Computed values

When cleavage on the (11-21) plane of Si3N4 (space group P63/m) (β-Si3N4-type structure) is calculated with r²SCAN (remark: this method missed its lab check; a lower structure may be missing; may depend on the slab's thickness; leaves out plastic flow and lattice trapping), the Griffith fracture toughness K_Ic (min. over crack front orientations) is 1.45 MPa m^0.5 and the ideally brittle (Griffith) mode I toughness, maximised over crack front orientation is 1.54 MPa m^0.5.